Computed values

Crystal	Space group	System	Method	Result
Mn2Fe3Ni3 intermetallic	#25	-	DFT-r2SCAN	net magnetization 2.4 μB per atom
scandium tungsten oxide (ScWO4)	#12	temperature: 300	DFT-r2SCAN	κL along c at room temperature (r2SCAN-BTE) 9.99 W/(m K)